We ran r2SCAN on stannite ZnCu2SiTe4 [I-42m] and found that its lowest optical phonon frequency at Γ (imaginary shown as negative) is 57.03 cm^-1.